Simulation summary

orthorhombic Ba2CaS3 (No. 71), cell parameters taken from Ba2SrS3 / PBEsol (remark: without LO-TO splitting) / highest Γ-point phonon frequency: 212 cm⁻¹
orthorhombic Ta2PdSi2 (No. 71) / r²SCAN (remark: without LO-TO splitting) / highest Γ-point phonon frequency: 502 cm⁻¹